Computed values

HSE06 hybrid DFT predicts that a boron substitutional on hafnium in baddeleyite-type HfO$_2$ (spin magnetic moments of 2 and 1 μB in charge states +1 and 0, respectively) (remark: it has rearranged away from the named sites; the same atoms are lower as another defect; such energies were too low in their lab check) has a vertical emission energy if radiative (electron capture at charge +1) of 3.95 eV.
HSE06 hybrid DFT predicts that an oxygen substitutional on sulfur in molybdenite (MoS$_2$) [P6$_3$/mmc] (μ$_i$ = μ$_i$(pure element) for every species) (remark: not checked against measurements) has a formation energy with Fermi level in mid gap of -0.93 eV, a most stable charge with Fermi level in mid gap of 0.00 e and a formation energy with Fermi level at valence band top (charge 0) of -0.93 eV.
HSE06 on r²SCAN geometries predicts that an In atom (bonded to 5 O and 1 H; to 5 O without the defect; 1.96 Å from the defect) at interstitial H (charge -1; as H on metal; nearest metals Zn at 1.7 Å, In at 2.0 Å, In at 2.8 Å, In at 3.0 Å and Zn at 3.1 Å) in amorphous In-Ga-Zn oxide (In:Ga:Zn = 5:1:6) (remark: such values missed their lab check, which had only other elements; a learned potential made the glass; usually not the lowest form at this charge) has a quadrupole coupling C_Q of ¹¹⁵In of 202 MHz.
harmonic transition-state theory on rev-vdW-DF2 predicts that the decomposition of adsorbed SiH$_3$Br to adsorbed SiH$_2$Br and adsorbed H on the silicon-terminated (10$\bar{1}$1) face of hexagonal MoSi$_2$ (remark: this method missed its lab check on barriers; the saddle is mainly another motion than the bond's breaking; further bonds break past the saddle) has a log10 of the forward rate constant in s⁻¹ (200 °C) of 9.8, a log10 of the forward rate constant in s⁻¹ (300 °C) of 10.1, a log10 of the forward rate constant in s⁻¹ (400 °C) of 10.4, a log10 of the backward rate constant in s⁻¹ (300 °C, per site at unit coverages) of 3.3 and a log10 of the reaction probability per collision from the gas (300 °C) of -2.0.
r2SCAN meta-GGA gives a Zn atom (bonded to 5 O; to 4 O without the defect; 3.95 Å from the defect) at an O vacancy holding one H (charge -1; as H on metal; the missing O was bonded to 3 In and 1 Ga; nearest metals Ga at 2.0 Å, In at 2.2 Å, In at 2.3 Å, In at 2.7 Å and In at 3.0 Å) in amorphous InGaZnO4 of low density (5.53 g/cm³) (remark: not checked against measurements; a learned potential made the glass; metals trap two of the electrons, and in HSE06 such forms are almost never as stable as charge +1; without the cell's charged background, about 0.2 eV higher per unit of positive charge; with the core hole its sign may differ) an initial-state Zn 1s binding-energy shift (relative to its element's mean in the defect-free film) of -0.35 eV and an initial-state Zn 1s binding-energy shift (relative to the same atom without the defect) of -0.19 eV.
RPBE ΔSCF on r²SCAN+rVV10 geometries predicts that a surface Ru atom (bonded to 6 Al and 4 Ru, and to C and O of the adsorbate; 0.1 Å above the adsorbate-free surface's top heavy atom; one of 3 alike) beside intact adsorbed tricarbonyl(2,3-dimethylbutadiene)ruthenium on bare RuAl (110) substrate (at a coverage of 1.00/nm²) (remark: its lab check passed, but had no case like this; its calibration, in a metal, may not carry over; at best metastable, as a reacted form is lower) has a core-level Ru 3d5/2 binding energy (from the Fermi level, calibrated to one measured line) of 278.96 eV.
ωB97M-V//r²SCAN+rVV10 predicts that the reaction Ru(dmbd)(CO)3 → RuC9H10O3(NH2)* (in which the surface's Si-N bond parts, with what it took from the surface in brackets; Ru(dmbd)(CO)3 = tricarbonyl(2,3-dimethylbutadiene)ruthenium) at a full inhibitor layer of acetic acid (bound by AcOH + NH2* → C2H3O2* + NH3; 4.3 per nm²), less one molecule per cell, on amorphous Si$_3$N$_4$ with surface densities of 4.3 NH$_2$ and 4.3 NH per nm² (cell footprint 1.16 nm²) (remark: not checked against measurements; an unconfirmed saddle; its edge-sharing tetrahedra may be unusually reactive; one patch of a glass that a learned potential made; the slab has a lower form) has a transition-state energy (relative to the separated reactants) of 0.96 eV, an activation barrier (from the adsorbed state) of 1.78 eV and a shift of the transition-state energy by the inhibitor (inhibited less uninhibited surface, each at its best site) of -0.11 eV.
r²SCAN+rVV10 predicts that a free-standing (110) film of 11 cation layers cut from zinc blende (F-43m) ZnO (indexed on a 4.5 × 4.5 × 4.5 Å cell, bare) (remark: not checked against measurements; the k-mesh can miss a band edge) has an electron affinity (from the bulk band edge, mean of both faces) of 5.12 eV.
r2SCAN meta-GGA predicts that the 17 non-hydroxyl O atoms (those within 4 Å of the defect) at an O vacancy holding two H (charge +2; as one H on metal and a hydroxyl; the missing O was bonded to 4 Zn; nearest metals Zn at 2.0 Å, Zn at 2.3 Å, Zn at 2.3 Å, Zn at 2.3 Å and Zn at 3.5 Å) in non-crystalline In–Ga–Zn oxide with [In]:[Ga]:[Zn] = 1:1:4 (remark: not checked against measurements; a learned potential made the glass; without the cell's charged background, about 0.2 eV higher per unit of positive charge) has a mean initial-state O 1s binding-energy shift (relative to the same atoms without the defect) of 0.05 eV.
r²SCAN + a Boltzmann size-effect model gives MnP-type PdSi [Pnma] ((111) single crystal, in-plane transport perpendicular to [1$\bar{1}$0], fully diffuse surface scattering (p = 0)) (remark: not checked against measurements; its bulk resistivity comes from a calculation that missed its lab check) a thin-film resistivity at 295 K (5 nm thick) of 35.0 μΩ cm, a thin-film resistivity at 295 K (10 nm thick) of 25.5 μΩ cm and a thin-film resistivity at 295 K (20 nm thick) of 20.7 μΩ cm.
r²SCAN+rVV10 predicts that ZrO$_2$:La,Ta (6.25 and 6.25 cat%, respectively) in the monoclinic P21/c phase (in-plane lattice fixed to the polar phase's (001) plane at -2% biaxial strain, most stable orientation of this phase, one Zr$_{28}$La$_2$Ta$_2$O$_{64}$ special quasirandom structure) has a density of 6.347 g/cm³ and an effective polar phonon frequency of 351 cm-1.
r²SCAN+rVV10 predicts that the reaction O(g) → O(surface) on dimerized Si$_{0.5}$Ge$_{0.5}$(100) (2×1) with one Cl at each end of every dimer, after O adsorption at an areal density of 0.8 atoms per nm² (simulation cell with a 1.23 nm² cross-section parallel to the surface) (remark: this method missed its lab check on metals; a rebuilt layer, which a real surface needn't reach; one random arrangement of the alloy) has a mean reaction energy (from zero up to this coverage) of -6.54 eV.